DFT results

RbKNaP (space group P63mc); GGA-PBEsol; incompressibility: 17 GPa
CaAg2GeS4 (space group I222); GGA-PBEsol; mean atomic volume: 21.0 Å^3/atom
HfRuRhGa (space group F-43m); PET-OMat-S (machine-learned potential); isotropic shear modulus μ (Hill approximation): 94.27 GPa; polycrystalline Young's modulus (Hill): 242.9 GPa; c11: 316.1 GPa; c12: 128.8 GPa; c44: 94.67 GPa; Poisson's ratio from the Hill-averaged bulk and shear moduli: 0.288
AuGeAs2 (space group C2/m); r2SCAN meta-GGA; mean atomic volume: 20.2 Å^3/atom
Al5C3N (space group P63mc), +3% biaxial strain in the (10-10) plane; PET-MAD-S 1.6 (machine-learned potential); ΔE vs. the undeformed cell: 21.14 meV/atom; average in-plane normal stress (+ tensile, − compressive): 9.608 GPa
Sc2ZrInN (space group P4/mmm); HSE06 hybrid DFT; mean atomic volume: 17.7 Å^3/atom
Li2AgBiBr6 (space group R3), +3% biaxial strain in the (0001) plane; DFT-LDA; calculated band gap Eg: 2.32 eV
NaMoTl2F6 (space group Fm-3m); r²SCAN+rVV10; highest spin moment of any atom: 1.954 μB
Ga2Al2As3Sb (space group Cmm2), +3% uniaxial strain along [010], other dimensions held; MACE-MPA-0 (machine-learned potential) (remark: without LO-TO splitting); highest phonon wavenumber at q = 0 (without LO–TO splitting): 310 cm^-1
HfZrNbN3 (space group P-6m2); GGA-PBEsol (remark: without LO-TO splitting); highest phonon wavenumber at q = 0 (without LO–TO splitting): 652 cm^-1
LaYSbTe (space group R3m); rev-vdW-DF2; D(E) averaged from about 0.2 eV below to about 0.2 eV above EF: 0.412 states/eV per atom; ⟨vF⟩: 6.510 10⁵ m/s
PdIn2 (space group I4/mcm), biaxial ε∥ = -0.8%, (100) plane; optB88-vdW; calculated band gap Eg: 0.00 eV
ordered MgS0.25Se0.75 (space group Pm-3m), under an applied pressure of 3 GPa; PET-OMAD-S (machine-learned potential); mean atomic volume: 18.7 Å^3/atom
TaCo3 (space group I4/mmm); EAM (force field); lowest ω_opt(Γ) (< 0 if imaginary): 153.4 cm^-1
Hf3Zr2SSe9 (space group P3m1); DFT-LDA (remark: doubtful: the gap is so narrow that the bands may be crossed or inverted); calculated lowest direct band-gap energy E_dir: 0.970 eV
TiRuAs (space group P-62m); GGA-PBEsol (remark: without LO-TO splitting); highest phonon wavenumber at q = 0 (without LO–TO splitting): 313 cm^-1
RbLiZnF6 (space group P312), uniaxial strain ∥ [0001]: +0.75%; HSE06 hybrid DFT; D(E) averaged from about 0.2 eV below to about 0.2 eV above EF: 0.852 states/eV per atom
SrAgSeCl (space group P4/nmm); DFT-LDA; hole effective mass (harmonic mean over directions): 0.555 m_0
In5Ga2N5As2 (space group R3m), under an applied pressure of 3 GPa; r2SCAN meta-GGA; D(E) averaged from about 0.4 eV below to about 0.4 eV above EF: 0.095 states/eV per atom
Ca2ThS4 (space group Cmmm); r2SCAN meta-GGA; lattice parameter a: 8.029 Å; lattice parameter b: 11.59 Å; cell length c: 4.140 Å; crystal density: 3.797 g/cm3; average nearest-neighbor distance ⟨dNN⟩: 2.812 Å; shortest center-to-vertex distance in the Th coordination polyhedron: 2.782 Å
BeCdSeTe (space group Pmm2), uniaxial strain ∥ [001]: +1%; rMS-RPBEl; ΔE vs. the undeformed cell: 0.362 meV/atom; uniaxial tensile stress (negative in compression): 0.542 GPa
Li2HfF6 (space group P-31m); GW (G0W0@HSE06); calculated lowest direct band-gap energy E_dir: 12.57 eV
LaGaSe2 (space group P21), under an applied pressure of 1 GPa; GGA-PBEsol; longest Ga bond length in the first coordination shell: 3.198 Å; ΔV/V: -1.643 %
CaLaPdZn2 (space group Imm2), biaxial ε∥ = +1.2%, (100) plane; SevenNet-l3i5 (machine-learned potential); lowest ω_opt(Γ) (< 0 if imaginary): 57.06 cm^-1
Y2Co2RhSn (space group C2/m); PET-OMat-S (machine-learned potential); heat of formation: -0.44 eV per atom
ordered AlAs0.4Sb0.6 (space group R3m); r²SCAN-L; calculated lowest direct band-gap energy E_dir: 0.727 eV
In5NP4 (space group R3m), +3% uniaxial strain along [0001], other dimensions held; GGA-PBEsol; ΔE vs. the undeformed cell: 8.725 meV/atom; uniaxial tensile stress (negative in compression): 3.954 GPa
ZrZnGa (space group C2/m); SevenNet-0 (machine-learned potential) (remark: without LO-TO splitting); highest phonon wavenumber at q = 0 (without LO–TO splitting): 215 cm^-1
CaMgPH (space group R-3m), +1% biaxial strain in the (11-20) plane; PBEsol+D3(BJ); calculated lowest direct band-gap energy E_dir: 2.204 eV
Fe2CoIr6 (space group P-31m); HSE06 hybrid DFT (remark: doubtful); lowest ω_opt(Γ) (< 0 if imaginary): 82.32 cm^-1
In4N3P (space group Cm); DFT-LDA; mean atomic volume: 17.4 Å^3/atom
AuInSn (space group Pmn21); vdW-DF3-opt2; D(E) averaged from about 0.4 eV below to about 0.4 eV above EF: 0.428 states/eV per atom